Within r2SCAN+rVV10, the band of the antisymmetric Si-H stretch of SiH3 bonded to Ge (4 modes per cell) at the reacting site after the step Si2H6(g) → SiH3* + SiH3* (at neighbouring atoms of two dimers in one row (bare Ge and bare Ge)) on otherwise H-terminated Si(001)-2×1 (2.4 nm² cell) (remark: the product may have lower forms) is found to have an average length of the bonds undergoing the stretching vibration of 1.485 Å and a bond-parallel Cartesian force constant k$_{∥}$ between the two bonded atoms of 16.7 eV/Å².